| formula | case | theory | remark | transition level above valence band of amorphous In2O3 (+6/+4) [eV] |
|---|---|---|---|---|
| an O vacancy with added S near the interface of amorphous HfO2 on amorphous In2O3 | 0.6 Å into the amorphous In2O3 from interface 1 | r²SCAN | one site in one model; one charge is only metastable; the glass itself may hold the carrier; the passivant doesn't stay bonded at the defect; includes a wider rearrangement of the stack; the same calculation in HSE06 missed its lab check | 1.32 |